Calculated properties

rev-vdW-DF2 gives LuAlSi2 (P-3m1) a formation energy of -0.37 eV per atom.
hybrid DFT (HSE06) gives Sc3HfCd4 (P4/mmm) a formation energy of -0.22 eV per atom.
DFT (r2SCAN) gives Ga2Se2Te (R3m) (remark: doubtful: it includes the strain energy of another functional's geometry) a formation energy of -0.39 eV per atom.
r²SCAN+SOC gives TaNb2MoC4 (Cm) (remark: doubtful: it includes the strain energy of another functional's geometry) a formation energy of -0.52 eV per atom.
DFT (r2SCAN) predicts that Ir2PtNi (I-4m2) has a formation energy of 0.01 eV per atom.
DFT-PBEsol predicts that Pt3Rh3Al2 (Pmmm) has a formation energy of -0.59 eV per atom.
PET-OMat-S (machine-learned potential) predicts that Cr13Sn3 (Pm-3m) has a formation energy of 0.24 eV per atom.
MS-PBEl gives Ta5W4 (P-3m1) (remark: doubtful: it includes the strain energy of another functional's geometry) a formation energy of -0.10 eV per atom.
WC predicts that NaPbCoH6 (F-43m) has a formation energy of -0.13 eV per atom.
r²SCAN+SOC gives In5P4As (R-3m) (remark: doubtful: it includes the strain energy of another functional's geometry) a formation energy of -0.11 eV per atom.
DFT (r2SCAN) gives LiHf2N3 (P-3m1) a formation energy of -1.83 eV per atom.
RPA@r²SCAN gives titanium disilicide (Cmmm) (remark: doubtful: it includes the strain energy of another functional's geometry) a formation energy of -0.34 eV per atom. In the lab, TiSi2 (Fddd) shows a formation enthalpy of -42.9 kcal/mol (298 K).
SevenNet-0 (machine-learned potential) predicts that Sc2GeO4 (Fd-3m) has a formation energy of -2.71 eV per atom.
SevenNet-0 (machine-learned potential) gives Hg2SeS (P-4m2) a formation energy of -0.17 eV per atom.
PET-MAD-S 1.6 (machine-learned potential) gives B4PAsSb2 (Pmm2) a formation energy of 0.09 eV per atom.
DFT (r2SCAN) gives Zr2PdAuGa2 (P3m1) (P3m1 order with 25% unlike pairs) (remark: doubtful: it includes the strain energy of another functional's geometry) a formation energy of -0.71 eV per atom.
DFT-PBEsol predicts that LiAlSn2O6 (Pmm2) has a formation energy of -1.83 eV per atom.
hybrid DFT (HSE06) gives Mg2STe (P1) a formation energy of -1.24 eV per atom.
DFT-PBEsol gives Co3Cu8 (C2/m) a formation energy of 0.12 eV per atom.
AM05 gives Ta3W2Mo3 (Imm2) (remark: doubtful: it includes the strain energy of another functional's geometry) a formation energy of -0.09 eV per atom.
rVV10 predicts that Sr4PdCuZn2 (P-6m2) has a formation energy of -0.33 eV per atom.
PET-MAD-S 1.6 (machine-learned potential) predicts that LiCd2AlSe4 (I-4) has a formation energy of -1.02 eV per atom.
PET-OMAD-S (machine-learned potential) gives Ti4AuHgC2 (P-6m2) a formation energy of -0.72 eV per atom.
MACE-MPA-0 (machine-learned potential) predicts that SrMgSn2O6 (R3) has a formation energy of -2.27 eV per atom.